Calculated properties

When hexagonal BaAuO2 (P63/mmc) is calculated with r2SCAN, the R(450 nm) is 22 %, the R(550 nm) is 18 %, the R(633 nm) is 18 % and the R(650 nm) is 18 %.
We ran r²SCAN+U on tetragonal Ra2CuPoO6 (I4/mmm) and found that its calculated direct band gap is 0.27 eV and its calculated band gap with SOC is 0.30 eV.
When KPuTeCl2 (Cmcm) is calculated with r²SCAN+rVV10, the site-projected magnetic moment of Pu is 4.68 μB and the site-projected magnetic moment of Te is -0.10 μB.
We ran r2SCAN on hexagonal Zr6AgBi2 (P-62m) and found that its calculated bandgap is 0.00 eV.
When orthorhombic TaCoAs (Pnma) is calculated with r2SCAN, the volume per atom is 13.8 Å³ per atom.
We ran r²SCAN+rVV10 on monoclinic Tl5Sb2Br12 (C2/m) and found that its Br 4p PDOS per atom integrated over occupied states is 5.3 and its normalized first moment of the occupied Br 4p projected density of states about the VBM is -2.60 eV.
When monoclinic Sr5Ru2N6 (C2/c) is calculated with HSE06, the calculated bandgap is 0.35 eV.
We ran r²SCAN+U on ZnCr3O(PO4)3 (P21/m) and found that its volume per atom is 11.6 Å³ per atom.